- elementary step CH₃CHCHCH₂* + * → CH₂CHCHCH₂* + H* on Mo(110): harmonic transition-state theory on rev-vdW-DF2 (remark: this method missed its lab check on barriers) log10 of the forward rate constant in s⁻¹ at 200 °C 10.8, log10 of the forward rate constant in s⁻¹ at 300 °C 11.2, log10 of the forward rate constant in s⁻¹ at 400 °C 11.6, base-10 logarithm of the per-site reverse rate constant in s⁻¹ at 300 °C and unit coverages 5.7
- the reaction Ru(CH3C(O)CHC(CH2)O)(acac)(CO)2* → Ru(acac)(CO)2* + CH3C(O)CHC(CH2)O* on Ru(10-11), acac: acetylacetonate: harmonic transition-state theory on optB88-vdW//rev-vdW-DF2 (remark: the same calculation in rev-vdW-DF2 missed its lab check on barriers; close to its periodic image, so may depend on the cell's size) log10 of the forward rate constant in s⁻¹ at 200 °C 6.2, log10 of the forward rate constant in s⁻¹ at 300 °C 7.1, log10 of the forward rate constant in s⁻¹ at 400 °C 7.8, base-10 logarithm of the per-site reverse rate constant in s⁻¹ at 300 °C and unit coverages -0.5
- SiHCH₃* → SiCH₃* + H* on Si-terminated TiSi(210) (b < c < a): harmonic transition-state theory on RPBE//rev-vdW-DF2 log10 of the forward rate constant in s⁻¹ at 200 °C 6.5, log10 of the forward rate constant in s⁻¹ at 300 °C 7.6, log10 of the forward rate constant in s⁻¹ at 400 °C 8.4, base-10 logarithm of the per-site reverse rate constant in s⁻¹ at 300 °C and unit coverages 13.1
- breakdown of RhH(CO)₃ already adsorbed on rhodium (111) into RhH(CO)₂* and CO*: harmonic transition-state theory on r2SCAN+rVV10//rev-vdW-DF2 (remark: the same calculation in rev-vdW-DF2 missed its lab check on barriers; the slab's lower magnetic state isn't used) log10 of the forward rate constant in s⁻¹ at 200 °C 10.5, log10 of the forward rate constant in s⁻¹ at 300 °C 10.9, log10 of the forward rate constant in s⁻¹ at 400 °C 11.2, base-10 logarithm of the per-site reverse rate constant in s⁻¹ at 300 °C and unit coverages 7.0
- elementary step (CH₃)₂NNH₂* + * → CH₃N(CH₂)NH₂* + H* on W(110): harmonic transition-state theory on rev-vdW-DF2 (remark: this method missed its lab check on barriers) log10 of the forward rate constant in s⁻¹ at 200 °C 8.9, log10 of the forward rate constant in s⁻¹ at 300 °C 9.5, log10 of the forward rate constant in s⁻¹ at 400 °C 9.9, base-10 logarithm of the per-site reverse rate constant in s⁻¹ at 300 °C and unit coverages 1.1, log10 of the fraction of gas-phase collisions with the surface that lead to reaction at 300 °C 0.0
- reaction Al(C₂H₅)₃* + RuCl₂(CO)₃* → Al(C₂H₅)₃Cl* + RuCl(CO)₃* on the Al-terminated RuAl(100) surface: harmonic transition-state theory on rev-vdW-DF2 (remark: this method missed its lab check on barriers; only an estimate, as no saddle converged) log10 of the forward rate constant in site⁻¹ s⁻¹ at 200 °C and unit coverages 10.0, log10 of the forward rate constant in site⁻¹ s⁻¹ at 300 °C and unit coverages 10.4, log10 of the forward rate constant in site⁻¹ s⁻¹ at 400 °C and unit coverages 10.6
- AlI₃ + CuI → AlI₄ + Cu reaction with all species adsorbed on Al-terminated θ-CuAl₂(001): harmonic transition-state theory on r2SCAN+rVV10//rev-vdW-DF2 (remark: the same calculation in rev-vdW-DF2 missed its lab check on barriers; further bonds break past the saddle) log10 of the forward rate constant in site⁻¹ s⁻¹ at 200 °C and unit coverages 0.2, log10 of the forward rate constant in site⁻¹ s⁻¹ at 300 °C and unit coverages 2.4, log10 of the forward rate constant in site⁻¹ s⁻¹ at 400 °C and unit coverages 3.9
- elementary step SiFI₃* → SiFI₂* + I* at the Co/Si-terminated (100) surface of CoSi: harmonic transition-state theory on optB88-vdW//rev-vdW-DF2 (remark: the same calculation in rev-vdW-DF2 missed its lab check on barriers; the barrier may be too low, as DFT didn't follow the whole path) log10 of the forward rate constant in s⁻¹ at 200 °C 11.1, log10 of the forward rate constant in s⁻¹ at 300 °C 11.3, log10 of the forward rate constant in s⁻¹ at 400 °C 11.5, base-10 logarithm of the per-site reverse rate constant in s⁻¹ at 300 °C and unit coverages 6.7, log10 of the fraction of gas-phase collisions with the surface that lead to reaction at 300 °C 0.0